Computed values

4H-SiC, Cd-on-Si substitution (Cd_Si), 4H polytype, charge -1, spin 1/2, on the hexagonal site of Si, about C1 symmetry, nucleus: C with 3 Si at 1.81 to 1.84 Å and 1 Cd at 2.15 Å, 3.5 Å from the atom with the most spin by DD-PBE0 on HSE06 geometries => carbon-13 contact hyperfine coupling 13.3 MHz, axial component b of the carbon-13 hyperfine tensor (A∥ = a + 2b) 16.6 MHz, local spin population from Voronoi analysis 0.164 electrons
α-Al2O3 (space group R-3c), C on O's site next to C on O's site, charge +1, spin 1/2, about C1 symmetry, nucleus: C with 1 C at 1.32 Å and 3 Al at 2.02 to 2.09 Å, part of the defect and with the most spin by DD-PBE0 on HSE06 geometries => carbon-13 contact hyperfine coupling 17.6 MHz, axial component b of the carbon-13 hyperfine tensor (A∥ = a + 2b) 36.8 MHz, local spin population from Voronoi analysis 0.342 electrons
cubic diamond (C), Mg–S defect pair (Mg_C–S_C), charge -1, spin 1/2, about Cs symmetry, nucleus: C with 3 C at 1.50 to 1.52 Å and 1 S at 1.84 Å, 1.84 Å from the atom with the most spin by PBEsol on HSE06 geometries (remark: this charge is never the stable one; probably depends on the cell's size) => carbon-13 contact hyperfine coupling 130 MHz, axial component b of the carbon-13 hyperfine tensor (A∥ = a + 2b) 11.3 MHz, local spin population from Voronoi analysis 0.109 electrons
beta-Ga₂O₃, C–vacancy defect pair (C_O–V_O), charge -1, spin 1/2, on the O site with 3 Ga at a mean 1.91 Å and the O site with 4 Ga at a mean 2.01 Å, about Cs symmetry, nucleus: C with 4 Ga at 1.93 to 1.96 Å, part of the defect, 4.1 Å from the atom with the most spin by HSE (remark: this charge is never the stable one) => carbon-13 contact hyperfine coupling 33.0 MHz, axial component b of the carbon-13 hyperfine tensor (A∥ = a + 2b) 5.02 MHz, local spin population from Voronoi analysis 0.052 electrons, s-projected spin magnetization within the atom's PAW sphere 0.005 electrons, Np↑ − Np↓ in the atom's PAW sphere 0.028 electrons